Simulation summary

Task: estimate the r²SCAN result for a Zr–N defect pair (Zr_{La}–N_{O}) in hexagonal lanthanum oxide in #164 (charge +3, at a 4-fold site of O, C1 symmetry, atom: the defect's N, with 1 O, 1 Zr and 3 La as neighbours).
Answer: single-atom spring constant k_max along the stiffest direction with all other atoms clamped 34.4 eV/Å², on-site IFC (intermediate axis, other atoms fixed) 6.89 eV/Å² and lowest eigenvalue of the single-atom Hessian (all other atoms frozen) 4.12 eV/Å²

Task: estimate the r²SCAN result for a Si–Mg defect pair (Si_{B}–Mg_{B}) in cubic boron nitride (charge 0, C1 but nearly Cs symmetry, atom: the defect's Si, with 4 N as neighbours).
Answer: single-atom spring constant k_max along the stiffest direction with all other atoms clamped 55.2 eV/Å², on-site IFC (intermediate axis, other atoms fixed) 48.1 eV/Å² and lowest eigenvalue of the single-atom Hessian (all other atoms frozen) 47.0 eV/Å²